Calculated properties

| crystal | symmetry | method | remark | energy of mixing from Ga2S3 and In2S3 in the Cc structure [meV/atom] |
|---|---|---|---|---|
| InGa3S6 | P1 | HSE06 | doubtful: the cell and its end members may not have kept one structure | 5.658 |
| ordered In1.5Ga0.5S3 | P1, no. 1 | PET-OMat-S+D3(BJ) (machine-learned potential) | doubtful: the cell and its end members may not have kept one structure | 18.01 |